CH₃CH₂I adsorbed on the Mo(110) surface precovered with 5.3 × 10^14 Br atoms/cm², surface cell area 1.12 nm² / RPBE//rev-vdW-DF2 (remark: the same calculation in rev-vdW-DF2 missed its lab check on clean surfaces) / adsorption energy (negative if bound) 0.19 eV / change in adsorption energy from the clean surface (positive if weaker) 0.75 eV
amorphous multicomponent oxide with In, Ga and Zn cations in a mole ratio of 3:1:2, Zn atom (bonded to 5 O; 3.75 Å from the defect) at an O vacancy holding two H (charge 0; as two H on metals; the missing O was bonded to 2 In, 1 Ga and 1 Zn; nearest metals In at 2.0 Å, In at 2.2 Å, Ga at 2.3 Å, Zn at 2.8 Å and Ga at 3.3 Å) / r²SCAN (remark: such values missed their lab check; a learned potential made the glass; includes a lasting rearrangement of the glass) / quadrupole coupling C_Q of ⁶⁷Zn 16.8 MHz / field-gradient asymmetry η 0.54
RuAl (Pm-3m), Ti-N pair (Ti on Al's site and interstitial N), CsCl type structure, 108-site supercell, 4.51 Å apart, sharing 1 host neighbour, N beside 2 Al and 4 Ru / r²SCAN / change in the relaxation volume on pairing 0.1 Å³ / largest displacement of a host atom 0.33 Å / Bader charge of Ti 1.46 e / shortest Ti-Ru distance 2.59 Å / displacement of Ti off the lattice site 0.01 Å / Bader charge of N -1.69 e
4H-silicon carbide, Mo_{Si} center, 4H, Si(k) site, charge state +1, 1 unpaired electron / GGA-PBEsol (remark: rough, as its electronic state depends on the k-points) / distance from Mo to C (the nearest C) 1.97 Å / distance from Mo to C (the 2nd to 3rd nearest C) 1.98 Å / distance from Mo to C (the 4th nearest C) 2.00 Å
tetragonal rutile stannic oxide, (Al_{Sn}–Ta_{Sn}) defect complex, charge +1, spin 1/2, about Cs symmetry, nucleus: Sn with 6 O at 2.03 to 2.25 Å, 2.25 Å from the atom with the most spin / HSE (remark: the isotropic part lacks core polarization) / principal ¹¹⁹Sn hyperfine value (smallest in size) 73.0 MHz / principal ¹¹⁹Sn hyperfine value (middle in size) 77.3 MHz / principal ¹¹⁹Sn hyperfine value (largest in size) 92.0 MHz
hexagonal lanthana, Cr_{La} center, charge -1, spin 2, about C1 symmetry, nucleus: Cr with 4 O at 2.00 to 2.11 Å, part of the defect and with the most spin / PBEsol on HSE06 geometries (remark: not checked against measurements) / quadrupole coupling eQVzz/h of ⁵³Cr -20.5 MHz
reactant complex of the gas-phase ligand exchange Cu(P(CH3)3)Cp + AlCl3 → Cu(P(CH3)3)Cl + AlCpCl2, multiplicity = 1 / ωB97X-D3(BJ) / Al-C distance (bond that the reaction forms) 2.13 Å / Al-C Mayer bond order (bond that the reaction forms) 0.68
monoclinic zirconium dioxide, (C_{O}–Si_{Zr}) defect complex, charge +3, spin 1/2, on the O site with 3 Zr at a mean 2.09 Å, about C1 symmetry, nucleus: Zr with 7 O at 2.03 to 2.35 Å, 3.37 Å from the atom with the most spin / r2SCAN on HSE06 geometries (remark: the isotropic part is numerically unsure by about 3 MHz; the isotropic part lacks core polarization; in a test radical the isotropic part was over 25% off the all-electron value) / isotropic ⁹¹Zr hyperfine coupling a -4.82 MHz
monoclinic HfO2 (P21/c), C on O's site next to La on Hf's site, on the O site with 4 Hf neighbours at a mean 2.20 Å, net spin 0 μB at charge -1 and 1 μB at charge -2, in a metastable form at charge -1 / DD-r2SCAN (remark: a lower electronic state was found; the host also self-traps holes; such values missed their lab check) / vertical emission energy if radiative (hole capture at charge -2) 2.12 eV / vertical photoionization energy (hole release from charge -1) 3.88 eV
extra iron atom in organosilicate glass (SiCOH) in which every Si bears one methyl group, E_F = (E_VBM + E_CBM)/2 / HSE06 on r2SCAN geometries (remark: not checked against measurements; the glass is a bond-switching model; a higher charge may be more stable) / most stable charge state 1 e
Hf₀.₅Zr₀.₅O₂:(Al,H) in the polar Pca2₁ phase, 3.12% cation-site Al and 1.56% anion-site H, zero stress, single Zr₁₆Hf₁₅AlO₆₃H SQS cell, homogeneous polarization switching with polar and spacer layers interchanged / HSE06 on r2SCAN+rVV10 geometries (remark: another path to the same state is lower) / calculated band gap (at the transition state) 6.11 eV
ScAl (Pm3̄m), palladium diffusion by exchange with a vacancy, occupying the Al lattice site, associated with a missing Al atom / PBEsol on r2SCAN geometries (remark: the same calculation in r2SCAN missed its lab check; the whole cell distorts, so it may depend on the cell's size; an upper bound) / activation energy of diffusion at a fixed vacancy concentration 2.43 eV
an O vacancy near the interface of amorphous La2O3 on amorphous SiO2, 2.4 Å into the amorphous La2O3 from interface 1, at a site bonded to 3 La / HSE (remark: one site in one model) / net spin moment (charge state -1) 1 μB / shortest distance across the vacancy, La-La (charge state -1) 3.90 Å / largest Hirshfeld spin of one atom, on La (charge state -1) 0.18 μB
amorphous InGaZnO4 (cooled at 3 K/ps), O atom (bonded to 3 In and 1 Zn; 2.98 Å from the defect) at an O vacancy with one H 2.9 Å away (charge -1; as H on metal; the missing O was bonded to 3 In; the metals nearest to the vacant site are In at 1.9 Å, In at 1.9 Å, In at 2.0 Å, Zn at 2.9 Å and Ga at 3.5 Å) / HSE06 on r2SCAN geometries (remark: such values missed their lab check; a learned potential made the glass; metals trap two of the electrons, and in HSE06 such forms are almost never as stable as charge +1; includes a lasting rearrangement of the glass) / quadrupole coupling C_Q of ¹⁷O -3.59 MHz
a-In-Zn-O (cation ratio In:Zn = 1:3), O atom (bonded to 4 Zn; 2.95 Å from the defect) at an O vacancy holding two H (charge +2; as one H on metal and a hydroxyl; the missing O was bonded to 4 Zn; nearest metals Zn at 1.9 Å, Zn at 1.9 Å, Zn at 2.1 Å, Zn at 3.2 Å and Zn at 3.4 Å) / HSE06 on r2SCAN geometries (remark: such values missed their lab check; a learned potential made the glass) / quadrupole coupling C_Q of ¹⁷O 2.01 MHz
carbon (Fd3̄m), (Al_{C}–O_{C}) defect complex, charge -2, spin 1/2, about C1 symmetry, nucleus: C with 3 C at 1.48 to 1.49 Å, with the most spin / DD-PBE0 on HSE06 geometries / isotropic ¹³C hyperfine coupling a 162 MHz / axial ¹³C hyperfine coupling b (A∥ = a + 2b) 68.9 MHz / net spin on the atom (in its Voronoi cell) 0.578 electrons